First-principles data

Formula  Symmetry  Theory  Remark  Energy of mixing from PbSi5Ge6 and PbSi5C6 in the Cm structure [meV/atom]
PbSi₅Ge₄C₂  Cm, No. 8  rSCAN  doubtful: it includes the strain energy of another functional's geometry  248.2